Mg2AuAl3 (No. 194) was studied in r²SCAN, where its density equals 5.11 g/cm^3, its signed distance to the hull of all other phases (positive above) equals 10 meV per atom, its cohesive energy per atom equals 3.20 eV atom⁻¹ and its DOS(EF) equals 0.25 per eV per atom. Within r²SCAN, SrRhTl3 (No. 107) is found to have a density of 9.56 g/cm^3, a signed distance to the hull of all other phases (positive above) of 43 meV per atom, a cohesive energy per atom of 2.95 eV atom⁻¹ and a DOS(EF) of 0.48 per eV per atom. PON (No. 17) was studied in r²SCAN, where its density equals 2.67 g/cm^3, its signed distance to the hull of all other phases (positive above) equals 9 meV per atom and its cohesive energy per atom equals 4.95 eV atom⁻¹. DyPdGa2 (No. 63) was studied in r²SCAN, where its density equals 9.31 g/cm^3, its signed distance to the hull of all other phases (positive above) equals -27 meV per atom and its DOS(EF) equals 0.39 per eV per atom.